Calculations on Ga4Ge3O12 (P-1) with r2SCAN+rVV10 yield a volume of 9.7 Å³ per atom.
Calculations on ZnFe3 (Cmmm) with r2SCAN yield a volume of 12.2 Å³ per atom.